Simulation summary

HfN (Fm-3m), He_i defect, most stable site, He next to 4 N and 4 Hf | DFT (r2SCAN) | lowest of the three local vibrational mode energies of He (host atoms fixed) 93 meV | He vibrational energy ħω (middle of three modes, frozen host lattice) 93 meV | highest vibrational mode energy ħω of He (host atoms fixed) 93 meV
pristine β-Si3N4(10-10), surface N atom (bonded to 3 Si; 2.0 Å below the adsorbate-free surface's top heavy atom; N-Si 1.75 to 1.77 Å; one of 2 alike) beside intact adsorbed SiMe3(NMe2), coverage 0.76 per nm² | r²SCAN ΔSCF on r²SCAN+rVV10 geometries (remark: its lab check passed, but had no case like this; a bond of the surface opens) | E_B(N 1s) (adsorbate-free surface E_vac = 0, calibrated to one experimental line) 403.23 eV | N 1s core-level shift with respect to the substrate line -0.28 eV | N 1s initial-state shift vs. the substrate line -0.08 eV | core-hole screening contribution to the N 1s BE shift relative to the substrate signal -0.20 eV
ordered Mg0.5Zn0.5O (Pmc21), K_i defect, an ordered alloy | hybrid DFT (HSE06) (remark: a lower state may be missing; this method missed its lab check) | most positive thermodynamically stable charge state 1 e | lower limit of the stable charge states 0.00 e
zinc blende InP, Au_In defect, in its lowest form at each charge | hybrid DFT (HSE06) (remark: the spin is unsure) | lowest principal value of the force dipole tensor at defect charge q = 0 (positive when it dilates the crystal) -5.7 eV | median of the three elastic dipole tensor eigenvalues for the defect with charge 0 (positive when the crystal tends to expand) -5.1 eV | largest eigenvalue of the defect force-dipole tensor at charge 0 (positive when the defect expands the lattice) 0.7 eV
the gas-phase oxidative addition Pt(CH3)2(CO) + CH3OH → PtH(CH3O)(CH3)2(CO) | transition-state theory with Eckart tunneling on PW6B95-D3(BJ)//ωB97X-D3(BJ) (remark: the same calculation in ωB97M-V missed its lab check on rates; may be far slower at low pressure) | log10 of the high-pressure-limit rate constant (cm³ molecule⁻¹ s⁻¹) at 100 °C -30.7 | log10 of the high-pressure-limit rate constant (cm³ molecule⁻¹ s⁻¹) at 200 °C -27.3 | log10 of the high-pressure-limit rate constant (cm³ molecule⁻¹ s⁻¹) at 300 °C -25.0 | log10 of the high-pressure-limit rate constant (cm³ molecule⁻¹ s⁻¹) at 400 °C -23.4
HCN* → CH* + N* on Si-terminated tetragonal WSi2(112) with 14.5 preadsorbed Si atoms/nm², 1.24 nm² cell | optB88-vdW//rev-vdW-DF2 (remark: the same calculation in rev-vdW-DF2 missed its lab check on clean surfaces' barriers; an adsorbed state may be short-lived; the surface itself rearranges; the search may have missed a lower arrangement of the layer) | activation energy from the adsorbed reactant 0.11 eV
amorphous HfO2 with a surface OH density of 6.7 nm⁻², surface Hf atom (bonded to 6 O, and to O of the adsorbate; 3.0 Å below the adsorbate-free surface's top heavy atom) beside the adsorbed product of the step O-AlMe2* + H2O → O-AlMe(OH)* + CH4 (earlier: AlMe3 monomer binds at O-H and loses Me as CH4), coverage 0.84 per nm² | HSE06 ΔSCF on r²SCAN+rVV10 geometries (remark: its lab check passed, but had no case like this; one small patch, and a learned potential made the glass; the product may have lower forms; less sure for a transition metal in a compound) | Hf 4f7/2 core-level shift with respect to the substrate line 0.52 eV
O vacancy near the interface of nitrided SiO2 on 4H-SiC(11-20), 0.6 Å into the amorphous SiO2 from interface 1, at a site bonded to 2 Si | HISS (remark: one site in one model; one charge is only metastable; the same calculation in HSE06 missed its lab check) | 0/-1 trap level above the valence band edge of 4H-SiC 5.20 eV
Si3N4 on the polar planes of Al0.25Ga0.75N, N atom (bonded to 3 Si at 1.66 to 1.76 Å; 5.3 Å from the defect's centre; 5.4 Å into the amorphous Si3N4 from the interface at the metal face (0001) of Al0.25Ga0.75N) at an N vacancy (charge 0; spin moment 1 μB; 3.7 Å into the amorphous Si3N4 from the interface at the N face (000-1) of Al0.25Ga0.75N) in a stack | PBEsol ΔSCF on HSE06 geometries (remark: atoms' shifts narrowly missed their lab check; one small model of the interface; the mean of any spin-split line; the carrier is trapped on other atoms nearby; includes this model's interface dipole) | ΔBE(N 1s) vs. the interior average of defect-free Al0.25Ga0.75N 0.48 eV
NH2-terminated α-cristobalite SiO2(101) (4.9 NH2/nm²), band of the Si-N stretch of NH2 bonded to Hf and Si (one mode per cell) at the reacting site after the step N-H* + Hf(NEtMe)4 → N-Hf(NEtMe)3* + HNEtMe, 1.6 nm² cell | r²SCAN+rVV10 (remark: such values missed their lab check in r2SCAN+rVV10; one of several forms of this termination; the product may have lower forms; less sure, as it couples to atoms that were held) | harm. freq. 791 1/cm | harmonic frequency of the deuterated isotopologue (D replacing H) 771 1/cm
N on O's site near the interface of amorphous HfO2 on amorphous InGa3Zn2O8, 2.3 Å into the amorphous InGa3Zn2O8 from interface 1, at a site bonded to 2 Ga + 1 In | DFT (r2SCAN) (remark: one site in one model; includes a wider rearrangement of the stack; not converged with the cell's size; its depth differs with its charge; the same calculation in HSE06 missed its lab check) | spacing of the (q/q−1) and (q+1/q) charge transition levels, U_eff = ε(q/q−1) − ε(q+1/q), at q = +4 1.31 eV | spacing of the (q/q−1) and (q+1/q) charge transition levels, U_eff = ε(q/q−1) − ε(q+1/q), at q = +3 -0.08 eV
ferroelectric orthorhombic HfO2 (space group Pca21) with 3.12% of the anion sites occupied by Se, stress-free, Hf32O62Se2 cell, uniform polarization reversal with oxygen crossing the cation planes, through Pbcm | r²SCAN+rVV10 | volume per cation at the transition state 33.37 Å3 | computed bandgap (at the transition state) 2.67 eV